At the DFT (r2SCAN) level, neutral antisite W on the Sc sublattice (W_Sc) in Ra2ScWO6 (radium scandium tungsten oxide) [Fm-3m] (40 atoms per supercell, pure elements as reference) shows a ΔE_f of 6.03 eV. At the DFT (r2SCAN) level, the (110) surface of LuAu4 [I4/m] (14.1 Å film) shows a N(E) within ~0.2 eV of E_F of 0.332 states/eV per atom. According to DFT (PBEsol), a Mn-for-Ni substitution (Mn_Ni) in Ni-Bi compound NiBi [Cmcm] (1 of 12 replaced) has a N(E) within ~0.4 eV of E_F of 0.656 states/eV per atom, a spin polarization near the Fermi level of -7.59 %, a M_tot per cell of 3.803 μ_B and a largest on-site spin moment of 3.323 μ_B. At the DFT (r2SCAN) level, neutral antisite Mg on the Zr sublattice (Mg_Zr) (next to 1 Mg, 12 Ni and 3 Zr) in Mg-Zr-Ni compound MgZr3Ni8 [Cm] (calculated in a cell of 36 atoms) shows a mean outward displacement of first-shell atoms from the defect site of -0.014 angstrom and a largest displacement magnitude among host-lattice atoms of 0.126 angstrom. At the vdW-DF3-opt1 level, a neutral Au vacancy (V_Au) (next to 12 Au) in Au-Cu compound Au4Cu [I4/mmm] (calculated in a cell of 25 atoms) shows a N(E) within ~0.4 eV of E_F of 0.274 states/eV per atom. According to DFT (PBEsol), the (110) face of Nb-Pt compound NbPt2 [Immm] (d_slab = 11.4 Å) has an E_surf of 2.18 J/m². At the DFT (r2SCAN) level, a Br-for-Se substitution (Br_Se) in a sheet of PtSSe (1 of 12 replaced) shows a ΔE_sub of 1.04 eV. According to r2SCAN+rVV10, the Ni-Ag-Sn compound Ni2AgSn4 [R-3m] has a N(E) within ~0.2 eV of E_F of 0.325 states/eV per atom.